{"formula": "cubic Pt₃Al", "xc": "EAM (force field)", "polycrystalline longitudinal sound velocity [km/s]": 4.390, "aggregate shear-wave velocity VS [km/s]": 1.896, "elastic Debye temperature θD [K]": 258.5}
{"formula": "LaYCu4Si4", "sg": "Cmmm", "xc": "HSE06", "polycrystalline longitudinal sound velocity [km/s]": 6.021, "aggregate shear-wave velocity VS [km/s]": 3.620, "elastic Debye temperature θD [K]": 468.6}
{"formula": "Al1 Ga1 Ni12 Ti2", "sg": "I4/mmm, #139", "xc": "GGA-PBEsol", "polycrystalline longitudinal sound velocity [km/s]": 6.380, "aggregate shear-wave velocity VS [km/s]": 3.406, "elastic Debye temperature θD [K]": 508.1}
{"formula": "Be3 Hg1 Te4", "sg": "P4̄3m, #215", "xc": "MACE-MPA-0 (machine-learned potential)", "polycrystalline longitudinal sound velocity [km/s]": 4.201, "aggregate shear-wave velocity VS [km/s]": 2.323, "elastic Debye temperature θD [K]": 260.1}
{"formula": "Br2 I2 K2 Te1", "sg": "Fmmm, #69", "xc": "GGA-PBEsol", "polycrystalline longitudinal sound velocity [km/s]": 2.137, "aggregate shear-wave velocity VS [km/s]": 1.144, "elastic Debye temperature θD [K]": 113.2}
{"formula": "Ta3Pt", "sg": "Pm-3n", "xc": "r²SCAN", "polycrystalline longitudinal sound velocity [km/s]": 4.650, "aggregate shear-wave velocity VS [km/s]": 2.458, "elastic Debye temperature θD [K]": 316.5}
{"formula": "Sr4Ru2CoNiSi4", "sg": "I-42m", "xc": "GGA-PBEsol", "polycrystalline longitudinal sound velocity [km/s]": 4.032, "aggregate shear-wave velocity VS [km/s]": 2.526, "elastic Debye temperature θD [K]": 291.9}
{"formula": "WTaMoRu5", "sg": "Cm", "xc": "GGA-PBEsol", "polycrystalline longitudinal sound velocity [km/s]": 5.797, "aggregate shear-wave velocity VS [km/s]": 2.974, "elastic Debye temperature θD [K]": 407.6}
{"formula": "Ca3MgNb2N6", "sg": "P1", "xc": "GGA-PBEsol", "polycrystalline longitudinal sound velocity [km/s]": 6.648, "aggregate shear-wave velocity VS [km/s]": 3.452, "elastic Debye temperature θD [K]": 472.1}
{"formula": "Ag1 Au1 Co1 Ni1 Sn4", "sg": "Cm, #8", "xc": "GGA-PBEsol", "polycrystalline longitudinal sound velocity [km/s]": 4.097, "aggregate shear-wave velocity VS [km/s]": 2.051, "elastic Debye temperature θD [K]": 256.1}
{"formula": "Hf2Zr4GaSb2", "sg": "Amm2", "xc": "GGA-PBEsol", "polycrystalline longitudinal sound velocity [km/s]": 4.843, "aggregate shear-wave velocity VS [km/s]": 2.688, "elastic Debye temperature θD [K]": 322.8}
{"formula": "V2ZnHg3Ga2", "sg": "Fmmm", "xc": "HSE06", "polycrystalline longitudinal sound velocity [km/s]": 4.017, "aggregate shear-wave velocity VS [km/s]": 2.090, "elastic Debye temperature θD [K]": 272.3}
{"formula": "Ba4Sn11Ge", "sg": "Imm2", "xc": "GGA-PBEsol", "polycrystalline longitudinal sound velocity [km/s]": 3.357, "aggregate shear-wave velocity VS [km/s]": 1.960, "elastic Debye temperature θD [K]": 209.1}
{"formula": "SrCo3Rh2P2", "sg": "Cm", "xc": "GGA-PBEsol", "polycrystalline longitudinal sound velocity [km/s]": 5.748, "aggregate shear-wave velocity VS [km/s]": 3.147, "elastic Debye temperature θD [K]": 433.7}
{"formula": "Co2CuAgAl4", "sg": "C222", "xc": "GGA-PBEsol", "polycrystalline longitudinal sound velocity [km/s]": 6.360, "aggregate shear-wave velocity VS [km/s]": 3.511, "elastic Debye temperature θD [K]": 496.9}
{"formula": "Bi3 C2 N1 Sc9", "sg": "P3̄m1, #164", "xc": "GGA-PBEsol", "polycrystalline longitudinal sound velocity [km/s]": 5.492, "aggregate shear-wave velocity VS [km/s]": 3.276, "elastic Debye temperature θD [K]": 410.8}
{"formula": "Mg1 Rh1 Zn1 Zr1", "sg": "F4̄3m, #216", "xc": "MACE-MPA-0 (machine-learned potential)", "polycrystalline longitudinal sound velocity [km/s]": 4.894, "aggregate shear-wave velocity VS [km/s]": 2.543, "elastic Debye temperature θD [K]": 327.5}
{"formula": "Rh8 V1 W3", "sg": "C2/m, #12", "xc": "GGA-PBEsol", "remark": "doubtful: it relaxed to a cell whose proportions differ from the given one's by over 8%", "polycrystalline longitudinal sound velocity [km/s]": 5.747, "aggregate shear-wave velocity VS [km/s]": 3.097, "elastic Debye temperature θD [K]": 427.0}
{"formula": "Al8 As7 B2 P2 Sb1", "sg": "Pm, #6", "xc": "MACE-MPA-0 (machine-learned potential)", "polycrystalline longitudinal sound velocity [km/s]": 5.899, "aggregate shear-wave velocity VS [km/s]": 3.058, "elastic Debye temperature θD [K]": 366.0}
{"formula": "Ca2NiO4", "sg": "Fd-3m", "xc": "MACE-MPA-0 (machine-learned potential)", "polycrystalline longitudinal sound velocity [km/s]": 6.493, "aggregate shear-wave velocity VS [km/s]": 3.096, "elastic Debye temperature θD [K]": 432.8}
{"formula": "Au6 Lu1 Y1", "sg": "Pmm2, #25", "xc": "GGA-PBEsol", "polycrystalline longitudinal sound velocity [km/s]": 3.351, "aggregate shear-wave velocity VS [km/s]": 1.526, "elastic Debye temperature θD [K]": 192.5}
{"formula": "MnCo3Ga2", "sg": "Cmmm", "xc": "GGA-PBEsol", "polycrystalline longitudinal sound velocity [km/s]": 5.922, "aggregate shear-wave velocity VS [km/s]": 3.070, "elastic Debye temperature θD [K]": 455.5}
{"formula": "Al1 Cr2 Fe1", "sg": "F4̄3m, #216", "xc": "SevenNet-0 (machine-learned potential)", "polycrystalline longitudinal sound velocity [km/s]": 5.429, "aggregate shear-wave velocity VS [km/s]": 1.898, "elastic Debye temperature θD [K]": 281.0}
{"formula": "In3AlGaPAs4", "sg": "C2", "xc": "MACE-MPA-0 (machine-learned potential)", "polycrystalline longitudinal sound velocity [km/s]": 4.437, "aggregate shear-wave velocity VS [km/s]": 2.317, "elastic Debye temperature θD [K]": 258.7}